First-principles data

Compound & Case & Method & Remark & Mean hafnium 4f core-level binding-energy shift (initial state) from the average over the amorphous HfO2 region 3 to 5.5 Å from the metal [eV] & Minimum initial-state Hf 4f core-level shift relative to the mean line in amorphous HfO2 3 to 5.5 Å from the metal [eV] & Hf 4f ΔBE (initial state, max) vs. the a-HfO2 average at 3–5.5 Å from the metal [eV] \\
\hline
amorphous HfO2 sandwiched between TiN(001) electrodes & model's 2 Hf atoms bonded to five O in the amorphous HfO2 in a stack & PBEsol on r²SCAN geometries & atoms' shifts narrowly missed their lab check; one small model of the interface; the stack has a lower, rebuilt form; the shift's zero is unsure by a few tenths of an eV; the frozen core made Hf's shifts 21% too large in test molecules & -0.04 & -0.31 & 0.23 \\